Calculated properties

According to HISS+SOC, the point defect Rb_Cs in rhombohedral CsCaN3O6 in R3 (1-in-4 replacement) has a calculated widest gap in the density of states around EF of 5.751 eV and a calculated energy gap between occupied and unoccupied states of 5.751 eV. At the PBEsol level, the point defect Se_O (site 2 of 4) in monoclinic CaTe3O8 in C2/c (1-in-16 replacement) (remark: doubtful: two programs disagree under PBEsol) shows a calculated widest gap in the density of states around EF of 1.286 eV and a calculated energy gap between occupied and unoccupied states of 1.286 eV. According to LDA, the point defect Ba_Rb in monoclinic RbKCuAs in P21/m (1-in-8 replacement) has a calculated widest gap in the density of states around EF of 0.926 eV and a calculated energy gap between occupied and unoccupied states of 0.000 eV. At the r2SCANh level, triclinic Cu4Zn2Si2TeSe7 in P1 (two solute atoms near each other) (remark: doubtful: the cells may differ in a second way, such as a distortion that only some of them made, so their differences needn't come from the stated change) shows a calculated widest gap in the density of states around EF of 1.440 eV and a calculated energy gap between occupied and unoccupied states of 1.440 eV. According to HSE06, Ti substituting for Nb (6-fold site) in LuAlNb2O8 in P1 (1 in 6) has a calculated widest gap in the density of states around EF of 2.983 eV, a calculated energy gap between occupied and unoccupied states of 2.983 eV, a M_tot per cell of 1 Bohr magnetons and a highest spin moment of any atom of 0.821 Bohr magnetons. According to DD-r2SCANH, the neutral point defect V_Cl (site 2 of 2) in tetragonal Cs2TaOCl5 in I4mm (supercell of 36 atoms) has a calculated widest gap in the density of states around EF of 3.530 eV, a M_tot per cell of 1 Bohr magnetons and a highest spin moment of any atom of 0.759 Bohr magnetons. At the r2SCAN+rVV10 level, K3AlO3 in C2/m shows a calculated widest gap in the density of states around EF of 3.655 eV and a calculated energy gap between occupied and unoccupied states of 3.655 eV. At the r2SCAN+rVV10 level, the neutral point defect V_Se (site 1 of 3) in orthorhombic Cd3ZnSe3Te in Pmm2 (supercell of 32 atoms) shows a calculated widest gap in the density of states around EF of 1.536 eV and a calculated energy gap between occupied and unoccupied states of 1.536 eV.